At the HSE level, tetragonal DyCoGa5 (P4/mmm, #123) shows a calculated band gap of 0.00 eV.
According to LDA, cubic RhPtNiGa (F-43m, #216) (+2.25% biaxial strain in the (110) plane) has a calculated band gap of 0.00 eV.